First-principles data

HSE06 run on orthorhombic YAlO3, ε_[100] = +2.4%, uniaxial finished: calculated smallest direct gap = 7.383 eV